Simulation summary

At the rev-vdW-DF2 level, a sheet of ZrPtS2Se2 (Pm) (1 layer) shows an average electron effective mass of 0.41 mₑ.
At the MACE-MPA-0 (machine-learned potential) level, Fe₃CoPdNi (Amm2, orthorhombic) shows a bulk modulus B0 of 158 GPa.
At the rev-vdW-DF2 level, a (11-20) slab of CaGa₂As₂ (R-3m, rhombohedral) (6.1 Å film) (remark: doubtful) shows a work function of 4.11 eV.
At the DFT (LDA) level, a free-standing 2D crystal of IrRh₃As₄I₄ shows a work function of 4.78 eV.